formula & space group & system & theory & remark & result \\
\hline
SiF4 on p(2×1)-O/W(110), 0.5 ML O in threefold hollows & - & non-dissociative adsorption, θ = 0.88 nm⁻² & r2SCAN+rVV10 & - & total Bader charge summed over the adsorbate atoms, net of nuclear charge -0.03 e; ΔΦ_ads 0.08 eV \\
TiN(501) surface & Fm-3m, cubic & vicinal to (100), no surface reconstruction & r2SCAN+rVV10 on rescaled PBEsol geometries & not checked against measurements & surface energy σ 2.1 J/m2 \\